B3LYP predicts that In2Ba2Se5 in Pbca, #61 (geometry: r2SCAN-rVV10) has a calculated bandgap of 2.7 eV.
r2SCAN gives rhombohedral TiF3 a ΔEf of -3.6 eV atom⁻¹. As measured, TiF3 (R-3c) has a formation enthalpy of -1436.2 kJ/mol, or -3.7213 eV/atom (298 K).